Computed values

Calculations on an ordered monolayer of the phosphonic acid C2H7O3P (R-PO(OH)2 → RPO3H* + ½ H2, R = ethyl) on bare (100)-oriented TiN surface (areal density 3.2 nm⁻², 2-molecule supercell) with rev-vdW-DF2 (remark: this kind of calculation missed its lab check) yield a coating thickness t (highest atom of the surface before coating to highest atom of the monolayer, H ignored) of 4.2 angstrom.
Calculations on an ordered monolayer of the phosphonic acid C6H7O3P (R-PO(OH)2 → RPO3* + H2, R = phenyl) on pristine Co(0001) (areal density 3.17 nm⁻², 1-molecule supercell) with rev-vdW-DF2 (remark: this kind of calculation missed its lab check) yield a coating thickness t (highest atom of the surface before coating to highest atom of the monolayer, H ignored) of 6.8 angstrom.
Calculations on an ordered monolayer of the phosphonic acid C11H23O3P (R-PO(OH)2 → RPO3H* + ½ H2, R = undec-10-enyl) on pristine Mo(110) (areal density 4.09 nm⁻², 2-molecule supercell) with rev-vdW-DF2 (remark: this kind of calculation missed its lab check) yield a coating thickness t (highest atom of the surface before coating to highest atom of the monolayer, H ignored) of 13.4 angstrom.
Calculations on an ordered monolayer of the alkyne C20H38 (Si-H* + R-C≡CH → Si-CH=CHR*, R = octadecyl) on Si(111) with every atop Si site capped by one H atom (areal density 3.91 nm⁻², 2-molecule supercell) with rev-vdW-DF2 (remark: this kind of calculation missed its lab check) yield a coating thickness t (highest atom of the surface before coating to highest atom of the monolayer, H ignored) of 18.4 angstrom.
With rev-vdW-DF2, we obtain for an ordered monolayer of the thiol C10H5F17S (R-SH → RS* + ½ H2, R = 1H,1H,2H,2H-perfluorodecyl) on pristine W(110) (areal density 2.36 nm⁻², 1-molecule supercell) (remark: this kind of calculation missed its lab check) a coating thickness t (highest atom of the surface before coating to highest atom of the monolayer, H ignored) of 11.0 angstrom.
Calculations on an ordered monolayer of the silanetriol C2H8O3Si (O-H* + R-Si(OH)3 → O-Si(OH)2R* + H2O, R = ethyl) on hydroxylated α-Al2O3(0001) (15.3 bridging OH/nm²) (areal density 3.41 nm⁻², 2-molecule supercell) with rev-vdW-DF2 (remark: this kind of calculation missed its lab check; the silanes aren't cross-linked) yield a coating thickness t (highest atom of the surface before coating to highest atom of the monolayer, H ignored) of 4.3 angstrom.
With rev-vdW-DF2, we obtain for an ordered monolayer of the phosphonic acid C11H25O4P (R-PO(OH)2 → RPO3H* + H*, R = 11-hydroxyundecyl, H* on a surface anion) on bare Cu2O(111) (3.23 molecules per nm², 1 per cell) (remark: this kind of calculation missed its lab check; a non-stoichiometric surface may be more stable; includes a rearrangement of the surface) a coating thickness t (highest atom of the surface before coating to highest atom of the monolayer, H ignored) of 11.7 angstrom.
Calculations on an ordered monolayer of the alcohol C12H26O (R-OH → RO* + H*, R = dodecyl, H* on a surface anion) on bare anatase TiO2(101) (5.17 molecules per nm², 2 per cell) with rev-vdW-DF2 (remark: this kind of calculation missed its lab check; protons moved, so the layer isn't quite the equation's product) yield a coating thickness t (highest atom of the surface before coating to highest atom of the monolayer, H ignored) of 14.7 angstrom.
With rev-vdW-DF2, we obtain for an ordered monolayer of the aminosilane C16H37NSi (O-H* + R-SiMe2(NMe2) → O-SiMe2R* + HNMe2, R = dodecyl) on hydroxylated (0001) surface of α-quartz SiO2 (geminal silanols, 9.7 OH/nm²) (areal density 3.25 nm⁻², 2-molecule supercell) (remark: this kind of calculation missed its lab check) a coating thickness t (highest atom of the surface before coating to highest atom of the monolayer, H ignored) of 12.0 angstrom.
With rev-vdW-DF2, we obtain for an ordered monolayer of the sulfonic acid C12H26O3S (R-SO3H → RSO3* + ½ H2, R = dodecyl) on bare Cu(111) (4.55 molecules per nm², 1 per cell) (remark: this kind of calculation missed its lab check) a coating thickness t (highest atom of the surface before coating to highest atom of the monolayer, H ignored) of 15.0 angstrom.
Calculations on an ordered monolayer of the thiol C8H18S (R-SH → RS* + ½ H2, R = octyl) on pristine Rh(111) (areal density 4.02 nm⁻², 1-molecule supercell) with rev-vdW-DF2 (remark: this kind of calculation missed its lab check) yield a coating thickness t (highest atom of the surface before coating to highest atom of the monolayer, H ignored) of 9.0 angstrom.
Calculations on an ordered monolayer of the thiol C6H6S (R-SH → RS* + H*, R = phenyl, H* on a surface anion) on bare (001)-oriented monoclinic HfO2 surface (areal density 3.79 nm⁻², 2-molecule supercell) with rev-vdW-DF2 (remark: this kind of calculation missed its lab check) yield a coating thickness t (highest atom of the surface before coating to highest atom of the monolayer, H ignored) of 4.6 angstrom.
Calculations on an ordered monolayer of the alkyne C8H6 (R-C≡CH → RCC* + ½ H2, R = phenyl) on pristine Ru(0001) (areal density 4.54 nm⁻², 2-molecule supercell) with rev-vdW-DF2 (remark: this kind of calculation missed its lab check) yield a coating thickness t (highest atom of the surface before coating to highest atom of the monolayer, H ignored) of 5.8 angstrom.
With rev-vdW-DF2, we obtain for an ordered monolayer of the carboxylic acid C13H26O2 (R-COOH → RCOO* + ½ H2, R = dodecyl) on pristine Au(111) (areal density 4.58 nm⁻², 1-molecule supercell) (remark: this kind of calculation missed its lab check; without the herringbone reconstruction) a coating thickness t (highest atom of the surface before coating to highest atom of the monolayer, H ignored) of 15.1 angstrom.
With rev-vdW-DF2, we obtain for an ordered monolayer of the carboxylic acid C19H38O2 (R-COOH → RCOO* + H*, R = octadecyl, H* on a surface anion) on bare (001)-oriented monoclinic WO3 surface (areal density 1.84 nm⁻², 1-molecule supercell) (remark: this kind of calculation missed its lab check; protons moved, so the layer isn't quite the equation's product) a coating thickness t (highest atom of the surface before coating to highest atom of the monolayer, H ignored) of 8.3 angstrom.
Calculations on an ordered monolayer of the phosphonic acid C4H11O3P (R-PO(OH)2 → RPO3H* + ½ H2, R = butyl) on pristine Ag(111) (areal density 3.97 nm⁻², 2-molecule supercell) with rev-vdW-DF2 (remark: this kind of calculation missed its lab check) yield a coating thickness t (highest atom of the surface before coating to highest atom of the monolayer, H ignored) of 7.0 angstrom.